Computed values

We ran hybrid DFT (HSE06) on a (10-10)-oriented surface of KRhTe2 (space group P-3m1, #164) (slab thickness = 10.6 Å) and found that its electron affinity is 3.79 eV.
When an ultrathin sheet of AlPSe3 (space group R3, #146) (4 layers thick) is calculated with HSE06+D3(BJ) (remark: doubtful), the electron affinity is 3.57 eV.
When an ultrathin sheet of TeSe2 (space group C2, #5) (thickness 1 layer) is calculated with r²SCAN+D3(BJ), the electron affinity is 3.65 eV.
We ran DFT (LDA) on an ultrathin sheet of In5GaTeSe5 (remark: doubtful) and found that its electron affinity is 4.60 eV.
We ran r²SCAN+D3(BJ)-ATM on the (001) surface of Zr2N2O (space group C2/m) (12.2 Å film) and found that its electron affinity is 3.27 eV.
When Cl substituting for Se (site 2 of 2) in a sheet of Mo4S5Se2Te (1 in 8) is calculated with r²SCAN+rVV10 (remark: doubtful), the electron affinity is 3.90 eV.
When a neutral Ti-on-S antisite (3-fold site) in a sheet of TiS3 (32-atom cell) is calculated with DFT-PBEsol (remark: doubtful), the electron affinity is 4.86 eV.
We ran hybrid DFT (HSE06) on a (010)-oriented surface of Y2Zr2O7 (space group C2/m, #12) (slab thickness = 14.1 Å) and found that its electron affinity is 1.56 eV.
When an ultrathin sheet of BiSF (space group Pnma, #62) (3 layers thick) is calculated with HSE06+D3(BJ), the electron affinity is 3.89 eV.
We ran MS1 on a (001)-oriented surface of InGaTe3 (space group P2_1/c, #14) (slab thickness = 11.0 Å) and found that its electron affinity is 4.20 eV.
We ran DFT-PBEsol on a (100)-oriented surface of orthorhombic perovskite BiInO3 (space group Pna2_1, #33) (slab thickness = 11.9 Å) and found that its electron affinity is 3.69 eV.
We ran DFT (LDA) on the (11-20) surface of RbGeO6I (space group P312) (7.6 Å film) and found that its electron affinity is 5.20 eV.
When a (010)-oriented surface of Rb2ZrCl4Br2 (space group C2/m, #12) (slab thickness = 7.2 Å) is calculated with rev-vdW-DF2, the electron affinity is 3.76 eV.
We ran hybrid DFT (HSE06) on a (100)-oriented surface of MgZn2S2Se (space group Imm2, #44) (slab thickness = 11.7 Å) and found that its electron affinity is 3.23 eV.
We ran rev-vdW-DF2 on an ultrathin sheet of SbSeO (space group C2, #5) (thickness 1 layer) and found that its electron affinity is 3.87 eV.
When a (111)-oriented surface of Na2PdH6 (space group Fm-3m, #225) (slab thickness = 4.2 Å) is calculated with hybrid DFT (HSE06), the electron affinity is 1.70 eV.
When a (11-20)-oriented surface of RbScS2 (space group R-3m, #166) (slab thickness = 11.4 Å) is calculated with r²SCAN+D3(BJ)-ATM, the electron affinity is 2.32 eV.
We ran DFT-PBEsol on the (110) surface of Si2C (space group I41/amd) (4.6 Å film) and found that its electron affinity is 5.20 eV.
We ran r²SCAN-L on a sheet of AlGeTe3 (space group P-31m) (2 layers) and found that its electron affinity is 3.97 eV.
When a (001)-oriented surface of KAl2NbO6 (space group C2/c, #15) (slab thickness = 8.5 Å) is calculated with TASK, the electron affinity is 2.01 eV.
When a (100)-oriented surface of SrTcO3 (space group C2/m, #12) (slab thickness = 12.2 Å) is calculated with DFT-PBEsol, the electron affinity is 3.12 eV.
We ran DFT-PBEsol on a (010)-oriented surface of InGaAl2P2Sb2 (space group Cm, #8) (slab thickness = 10.4 Å) and found that its electron affinity is 3.98 eV.
We ran DFT (LDA) on a sheet of As4S3Te3 (space group Cm) (1 layer) (remark: doubtful) and found that its electron affinity is 5.14 eV.
We ran DFT (r2SCAN) on a (110)-oriented surface of CsHO (space group Pnma, #62) (slab thickness = 9.2 Å) and found that its electron affinity is 0.46 eV.
We ran DFT (r2SCAN) on a (11-20)-oriented surface of LiInSe2 (space group R-3m, #166) (slab thickness = 11.7 Å) and found that its electron affinity is 4.04 eV.
When a (100)-oriented surface of Li2CdSiS4 (space group I-4, #82) (slab thickness = 8.4 Å) is calculated with HISS, the electron affinity is 2.53 eV.
When a (100)-oriented surface of GaAl2PSb2 (space group Imm2, #44) (slab thickness = 4.2 Å) is calculated with vdW-DF2, the electron affinity is 3.54 eV.
We ran DFT (r2SCAN) on a (11-20)-oriented surface of KHoS2 (space group R-3m, #166) (slab thickness = 4.0 Å) (remark: not the ground state) and found that its electron affinity is 3.62 eV.
We ran optB88-vdW on a (101)-oriented surface of Li2O (space group P4_2/mnm, #136) (slab thickness = 10.0 Å) and found that its electron affinity is 0.93 eV.
When a (11-20)-oriented surface of HgZn2S2Se (space group R3m, #160) (slab thickness = 5.9 Å) is calculated with r²SCAN+D3(BJ), the electron affinity is 3.95 eV.
When a (010)-oriented surface of NaAuSe2 (space group P2_1/c, #14) (slab thickness = 12.5 Å) is calculated with vdW-DF-cx, the electron affinity is 4.54 eV.
When the (110) surface of Pb4SnS5 (space group I4/m) (13.1 Å film) is calculated with EV93, the electron affinity is 2.40 eV.